## C-type O₃Y₂, point defect Ti_Y, q = +2, S = 1/2, 6-fold coordinated Y site with a mean O–Y distance of 2.28 Å, approximate C1 symmetry
DD-PBE0 on HSE06 geometries results
total spin population on the O atoms: 1.04 electrons
total spin population on the Ti atoms: -0.02 electrons
total spin population on the Y atoms: -0.03 electrons